* magnesium boron nitride in P4/mmm: PET-OMAD-S (machine-learned potential) formation energy -0.9 eV per atom
* Ti2MoTe6 in C2/m: vdW-DF-C09 formation energy -0.5 eV per atom
* copper gallium selenide in P3m1: PET-OMat-S (machine-learned potential) formation energy -0.4 eV per atom; vs experiment: CuGaSe2 (I-42d): formation enthalpy -0.8203 eV/atom
* HfTiN in P3m1: LDA (remark: doubtful: it includes the strain energy of another functional's geometry) formation energy -1.5 eV per atom
* ordered Mg3Al0.5Ga0.5 in P4/mmm: OFR2 formation energy 0.0 eV per atom
* ScAuZnAl in F-43m: HSE06 formation energy -0.6 eV per atom
* LiCuGa2O4 in P-6m2: MACE-MPA-0 (machine-learned potential) formation energy -1.7 eV per atom
* arsenic oxychloride in P4/nmm: SevenNet-0+D3(BJ) (machine-learned potential) formation energy -0.9 eV per atom
* Mo2BGe in P63/mmc: r2SCAN formation energy -0.2 eV per atom
* YCuOS in R-3m: PBEsol formation energy -2.1 eV per atom
* AgHg2BSe4 in Pmn2_1: PBEsol+D3(BJ) (remark: doubtful: it includes the strain energy of another functional's geometry) formation energy -0.1 eV per atom
* ordered Fr2KI0.5Br2.5 in Cm: r2SCAN formation energy -2.0 eV per atom
* Y2ZnTiO6 in R-3: r²SCAN+D3(BJ)-ATM formation energy -3.3 eV per atom
* Na3AuI2 in I4/mmm: r2SCAN formation energy -1.1 eV per atom
* Na2SrMgBi2 in P-4m2: MACE-MPA-0 (machine-learned potential) formation energy -0.4 eV per atom
* BaYNO in P4/mmm: HSE06 formation energy -1.9 eV per atom
* Zr2SnN in R-3m: HSE06 formation energy -1.1 eV per atom
* WVC2 in P-6: optB86b-vdW formation energy 0.0 eV per atom
* RhCu2Mg3 in P4/mmm: RPA@r²SCAN formation energy -0.2 eV per atom
* AlGeO3 in P-31m: PBEsol formation energy -2.4 eV per atom
* ordered ScIn0.75Ga0.25O3 in P-1: vdW-DF-C09 (remark: doubtful: it includes the strain energy of another functional's geometry) formation energy -2.8 eV per atom
* B5N4As in I-4: PBEsol formation energy -0.6 eV per atom
* Zr2PdNiCu2In2 in P-4m2: revTPSS formation energy -0.4 eV per atom
* Cs3In2I5 in C2/m: r2SCAN formation energy -1.4 eV per atom